Simulation summary

a parallel bilayer of boron phosphide on WS2 in AbA Bc stacking (sites lettered from the bottom, anions in capitals, strained to a common lattice) was studied in rev-vdW-DF2 in Quantum ESPRESSO on VASP's geometries (remark: not checked against measurements), where its electrostatic potential difference (vacuum above minus vacuum below) equals 181.6 mV.
Within optB86b-vdW, HfS2 on H-MoTe2 (antiparallel heterobilayer, AbA BaC stacking) (stacking listed bottom to top, anions in uppercase, layers strained to a common in-plane lattice constant) (remark: not checked against measurements; rough, as the gap is nearly or fully closed) is found to have an electrostatic potential difference (vacuum above minus vacuum below) of -294.3 mV, an interlayer shear phonon frequency with the layers treated as rigid of 12.4 1/cm and a LB mode frequency (rigid-layer approximation) of 28.3 1/cm.
Within rev-vdW-DF2, Janus MoSSe (S-Mo-Se from bottom to top) on monolayer WSe2 with AbA CaC stacking (stacking listed bottom to top, anions in uppercase, layers strained to a common in-plane lattice constant) (remark: not checked against measurements) is found to have an electrostatic potential difference (vacuum above minus vacuum below) of 654.4 mV, an interlayer shear phonon frequency with the layers treated as rigid of 16.6 1/cm and a LB mode frequency (rigid-layer approximation) of 29.7 1/cm.
a two-layer H-MoTe2 slab with parallel orientation and AbA-BcB stacking order (layers pressed together at 0.5 GPa, registry given from bottom to top, anions as capital letters) was studied in HSE06-D3(BJ) on r2SCAN+rVV10 geometries (remark: not checked against measurements), where its electrostatic potential difference (vacuum above minus vacuum below) equals -60.1 mV.
a parallel bilayer of PtS2 on H-MoTe2 midway between AbA BcA and AbA CaB stacking (sites lettered from the bottom, anions in capitals, strained to a common lattice) was studied in rev-vdW-DF2 (remark: not checked against measurements), where its electrostatic potential difference (vacuum above minus vacuum below) equals -327.9 mV.
a bilayer of α-In2Se3-type Ga2Se3 (fourfold side down) in AbBcA BaAcB stacking (stacking listed bottom to top, anions in uppercase) was studied in optB86b-vdW (remark: not checked against measurements; rough, as the gap is nearly or fully closed), where its electrostatic potential difference (vacuum above minus vacuum below) equals -2007.0 mV, its interlayer shear phonon frequency with the layers treated as rigid equals 12.6 1/cm and its LB mode frequency (rigid-layer approximation) equals 22.9 1/cm.
Within HSE06-D3(BJ) on r2SCAN+rVV10 geometries, a bilayer van der Waals heterostructure of HfS2 on ZrS2 with parallel AbC BcA stacking (stacking listed bottom to top, anions in uppercase, layers strained to a common in-plane lattice constant) (remark: not checked against measurements) is found to have an electrostatic potential difference (vacuum above minus vacuum below) of 7.8 mV.
a parallel bilayer of SnS2 on GaS midway between AbbA BcA and AbbA CaB stacking (stacking listed bottom to top, anions in uppercase, layers strained to a common in-plane lattice constant) was studied in HSE06-D3(BJ) on r2SCAN+rVV10 geometries (remark: not checked against measurements), where its electrostatic potential difference (vacuum above minus vacuum below) equals -5.8 mV.
Within rev-vdW-DF2, a parallel bilayer of WSi2N4 on MoSi2N4 in AbBcBbA CaAbAaC stacking (stacking listed bottom to top, anions in uppercase, layers strained to a common in-plane lattice constant) (remark: not checked against measurements) is found to have an electrostatic potential difference (vacuum above minus vacuum below) of -136.5 mV, an interlayer shear phonon frequency with the layers treated as rigid of 16.3 1/cm and a LB mode frequency (rigid-layer approximation) of 30.0 1/cm.
an antiparallel bilayer of PtSe2 on SnS2 midway between AbC AcB and AbC BaC stacking (stacking listed bottom to top, anions in uppercase, layers strained to a common in-plane lattice constant) was studied in HSE06-D3(BJ) on r2SCAN+rVV10 geometries (remark: not checked against measurements), where its electrostatic potential difference (vacuum above minus vacuum below) equals -44.7 mV.
Within HSE06-D3(BJ) on r2SCAN+rVV10 geometries, a stack of α-In2Se3 (fourfold side down), α-In2Se3 (fourfold side down) and α-In2Se3 (fourfold side up) (bottom to top) in AbBcA CbBaC AcBbA stacking (stacking listed bottom to top, anions in uppercase) (remark: not checked against measurements) is found to have an electrostatic potential difference (vacuum above minus vacuum below) of -1378.2 mV and a perpendicular 2D polarization P_⊥ (positive from bottom to top) of -12.203 pC/m.
Within HSE06-D3(BJ) on r2SCAN+rVV10 geometries, a 5-layer stack of BN in Ab Bc Ca Bc Ab stacking (sites lettered from the bottom, anions in capitals) (remark: not checked against measurements) is found to have an electrostatic potential difference (vacuum above minus vacuum below) of 0.0 mV and a perpendicular 2D polarization P_⊥ (positive from bottom to top) of 0.000 pC/m.